Calculated properties

barium disilicide (BaSi₂) in P6/mmm, iron-for-silicon substitution, 1 of 24 replaced; r2SCAN; substitution energy -0.11 eV
Pd5Au2Ag in Pbam, neutral Au vacancy, 32-atom cell, from the pure elements; OFR2 (remark: doubtful: it includes the strain energy of another functional's geometry); formation energy 1.82 eV
Y₂Pd₅Si₂ in P4/mmm; HSE12s; density of states within about 0.4 eV of the Fermi level 0.261 states/eV per atom
La₄Y₄BiSb₃ in I4mm; PBEsol; longitudinal speed of sound in a polycrystal 3.878 km/s; transverse speed of sound in a polycrystal 2.153 km/s; elastic Debye temperature 228.8 K
Y2Pd3ZnSi4 in P-4m2, Ni substituting for Pd (5-fold site), 1 in 12; PBEsol; substitution energy -0.17 eV
distorted perovskite strontium hafnium sulfide(100) slab, slab thickness = 3.5 Å; HSE06; electron affinity 4.13 eV
Ca₂VO₃ in Immm, neutral vanadium vacancy, 36-atom simulation cell, with respect to the elemental phases; PBEsol; formation energy -0.42 eV
Sr₂CuPd in Cm; PET-MAD-S 1.6 (machine-learned potential); energy of mixing from SrCu and SrPd in the R-3m structure -68.64 meV/atom